Simulation summary

A (110) slab of VLaN2F2 (space group Imma) (8.0 Å thick) was studied in DFT (PBEsol), where its calculated smallest direct gap equals 1.513 eV.

InAlS3 (space group Cm) was studied in PBE+D3(BJ), where its calculated smallest direct gap equals 1.890 eV.

A (11-20) slab of Sn2GeSi (space group R3m) (6.4 Å thick hydrogen-passivated film) was studied in HSEsol, where its calculated smallest direct gap equals 1.946 eV.

Within DFT-LDA, the (11-20) surface of HfSiC2 (space group R3m) (8.3 Å film) is found to have a calculated smallest direct gap of 0.786 eV.

Within optB88-vdW, the (11-20) surface of akimotoite (MgSiO3) (space group R-3) (4.7 Å film) is found to have a calculated smallest direct gap of 3.994 eV. When bulk MgSiO3 (enstatite, Pbca) is measured, the band gap is 8.8 eV (300 K, normal-incidence specular reflectance).

Within HSE06 hybrid DFT, the (010) surface of Ge5STe4 (space group Cm) (8.3 Å film) is found to have a calculated smallest direct gap of 1.356 eV.

Within HSE06@PBE, a (110) slab of zinc blende MgSe (space group F-43m) (10.5 Å thick) is found to have a calculated smallest direct gap of 3.682 eV. As measured, bulk MgSe (zinc blende, F-43m) has a band gap of 4.05 eV (300 K).

Within HSE06 hybrid DFT, a (100) slab of Sc4YN5 (space group C2/m) (9.4 Å thick) is found to have a calculated smallest direct gap of 1.531 eV.